DFT results

zinc-blende GaAs (F-43m), Ir on Ga's site, charge 0, spin 1, about Cs symmetry, nucleus: As with 1 Ir at 2.41 Å and 3 Ga at 2.46 to 2.47 Å, 2.41 Å from the atom with the most spin by r2SCAN on HSE06 geometries (remark: the ground state is unsure) => ⁷⁵As NQCC -18.4 MHz, spin density integrated over the atom's Voronoi cell 0.155 electrons